Computed values

r2SCAN run on Pd8GaGe2 (C2/m) finished: per-atom electron population of the occupied Pd(4d) states = 9.3, occupied Pd 4d band centre relative to E_F = -2.92 eV, per-atom electron population of the occupied Ga(4s) states = 1.2, occupied Ga 4s band centre relative to E_F = -7.04 eV, per-atom electron population of the occupied Ga(4p) states = 2.1, occupied Ga 4p band centre relative to E_F = -3.45 eV
HSE06 run on Ba8Sb4H2O (I4/mmm) finished: computed band gap = 1.14 eV
r²SCAN+rVV10 run on Zn2GeBr6 (C2/c, No. 15) finished: atomic volume = 29.4 Å³ per atom
r²SCAN+rVV10 run on KLiPuCl6 (P-31c, No. 163) finished: m* of holes parallel to the (001) plane = 15 mₑ
r2SCAN run on Li8InO6 (R-3) finished: magnetic moment = 0.07 μB per atom
r2SCAN run on SrCa10Mg2 (Fmmm, No. 69) finished: enthalpy of formation = 0.04 eV per atom
r²SCAN+rVV10 run on dashkovaite (C2H6MgO6) finished: m_e* (DOS) = 6.4 mₑ, conduction-band effective DOS at room temperature = 4e+20 cm⁻³, ΔE to next CB = 0.00 eV, valence-band hole effective mass = 7.6 mₑ, valence-band density-of-states effective mass = 12 mₑ, effective density of states in the valence band at room temperature = 1.1e+21 cm⁻³
r²SCAN+U shifted to the HSE06 gap run on Cu2Mn3Ti(PO4)6 (P1, No. 1) finished: refractive index at 589 nm nearly normal to the ab plane = 1.97, RI at 589 nm (vibration direction 42° from b) = 2.06, refractive index at 589 nm for light polarized at 15° to a = 2.10
r²SCAN+U run on Tl3Zn2NiF9 (P-3m1, No. 164) finished: modulus of the Ni atomic spin moment with SO coupling = 1.76 Bohr magnetons
r2SCAN run on Y5Ge4 (Cmce, No. 64) finished: imaginary part of the interband dielectric function at 3 eV = 11, imaginary part of the interband dielectric function at 5 eV = 9.9
r2SCAN run on Cs8Ga5H15 (Fd-3, No. 203) finished: per-atom electron population of the occupied Cs(5p) states = 6.0, Cs 5p-band center vs. VBM (occupied states) = -8.56 eV, per-atom electron population of the occupied Ga(4s) states = 1.0, Ga 4s-band center vs. VBM (occupied states) = -6.28 eV, per-atom electron population of the occupied Ga(4p) states = 2.3, Ga 4p-band center vs. VBM (occupied states) = -1.92 eV
r2SCAN run on YScAgAu (F-43m, No. 216) finished: Drude plasma frequency = 4.42 eV, RMS Fermi velocity = 5.15 ×10⁵ m/s, product of resistivity and mean free path = 13.5 ×10⁻¹⁶ Ω m²